DFT results

* hydroxylated α-cristobalite SiO2(101) (single silanols, 4.9 OH/nm²), band of the Si-O stretch of O bonded to Hf and Si (one mode per cell) at the reacting site after the step O-H* + HfCp2Me2 → O-Hf(C5H5)2Me* + CH4, cell area 1.6 nm²: rev-vdW-DF2 (remark: such values missed their lab check in r2SCAN+rVV10; the product may have lower forms) vibrational frequency in the harmonic approximation 1013 cm^-1
* β-Si3N4(0001) functionalized with NH2 at 6.0/nm² and NH at 6.0/nm², gain peak (mostly the N-H stretch of hydrogen-bonded NH bonded to two Si; the higher in wavenumber of 2 such) in the infrared difference spectrum (after less before, reacting groups only, field normal to the surface, 20 cm-1 line width) of the step N-H* + SiCl4 → N-SiCl3* + HCl, cell area 1.5 nm²: r2SCAN+rVV10 (remark: such values missed their lab check in r2SCAN+rVV10; the product may have lower forms) vibrational frequency in the harmonic approximation 3288 cm^-1
* clean Ru(0001), band of the skeletal bend at N bonded to two C and Ta (mixed with the Ta-N stretch of N bonded to two C and Ta; rock of CH3 bonded to N; one mode per cell) at the reacting site after the step Ta(NMe2)5 → Ta(NMe2)4* + NMe2*, cell area 1.0 nm²: DFT-PBEsol (remark: such values missed their lab check in r2SCAN+rVV10; another conformer than in r2SCAN+rVV10; the product may have lower forms) vibrational frequency in the harmonic approximation 510 cm^-1
* OH-covered monoclinic HfO2(-111) (2.3 terminal OH nm⁻², 2.3 bridging OH nm⁻²), band of the symmetric C-H stretch of CH3 bonded to C (mixed with the symmetric C-H stretch of CH2 bonded to two C; one mode per cell) at the reacting site after the step O-H* + Si(nPr)Cl3 → O-Si(nPr)Cl2* + HCl, cell area 1.3 nm²: DFT-PBEsol (remark: such values missed their lab check in r2SCAN+rVV10; the product may have lower forms) vibrational frequency in the harmonic approximation 2940 cm^-1
* amorphous InGaZnO4 surface with 6.9 OH groups per nm², band of the O-H stretch of hydrogen-bonded OH bonded to Si (one mode per cell) at the reacting site after the step O-Si(SiCl3)Cl2* + H2O → O-Si(SiCl3)Cl(OH)* + HCl (earlier: Si2Cl6 binds at O-H and loses Cl as HCl; SiCl3 = trichlorosilyl), cell area 1.2 nm²: DFT-PBEsol (remark: such values missed their lab check in r2SCAN+rVV10; one small patch, and a learned potential made the glass; another conformer than in r2SCAN+rVV10; the product may have lower forms) vibrational frequency in the harmonic approximation 2749 cm^-1
* α-Al2O3(0001) (hydroxylated, bridging OH: 15.3 nm⁻²), band of the antisymmetric Mo-Cl stretch of Cl bonded to Mo (2 modes per cell) at the reacting site before the step O-MoCl4* + H2O → O-MoCl3(OH)* + HCl (earlier: MoCl5 binds at O-H and loses Cl as HCl), cell area 1.4 nm²: rev-vdW-DF2 (remark: such values missed their lab check in r2SCAN+rVV10; less sure, as it couples to atoms that were held) mean harmonic wavenumber weighted by IR intensity 372 cm^-1
* alpha-GaN, tin–fluorine defect pair (Sn_{Ga}–F_{i}), charge 0, Cs symmetry, local vibrational mode: the 6th highest of 6, in a phonon gap: DFT-r2SCAN (remark: its lab check passed, but had no case like this) vibrational frequency in the harmonic approximation 378 cm^-1
* clean (2 × 1) Si(001) surface, band of the antisymmetric Si-C stretch of C bonded to four Si (mixed with the bend of SiH bonded to C and two Si; skeletal bend at C bonded to four Si; one mode per cell) at the reacting site after the step SiH2Cl2(g) → SiHCl2* + H* (at the two atoms of one dimer (bare Si and bare C)), cell area 2.4 nm²: r2SCAN+rVV10 (remark: the product may have lower forms; less sure, as it couples to atoms that were held) vibrational frequency in the harmonic approximation 633 cm^-1
* clean Mo(110), band of the bend of SiH bonded to three Mo (the higher in wavenumber of 2 such; one mode per cell) at the reacting site before the step Cl* + SiH3* → SiH3Cl (earlier: SiH3Cl dissociates at its bond to Cl), cell area 1.1 nm²: DFT-PBEsol (remark: such values missed their lab check in r2SCAN+rVV10) vibrational frequency in the harmonic approximation 626 cm^-1